Calculated properties

Calculations on InBiO4 (space group P2/c) with PBEsol (remark: without LO-TO splitting) yield a highest zone-center phonon frequency of 638 cm⁻¹. With HSEsol, we obtain for Sn3P4 (space group P-43m) a calculated smallest direct gap of 1.488 eV. Calculations on Ca3CuAl3Si2 (space group P-62m) with HSE06 (remark: doubtful: it includes the strain energy of another functional's geometry) yield a formation energy of -0.4 eV per atom. With MS-PBEl, we obtain for La2PdCuGe2 (space group P-6m2) (uniaxial [1-100] strain of +2.4%, laterally clamped) a density of states within about 0.2 eV of the Fermi level of 0.592 states/eV per atom.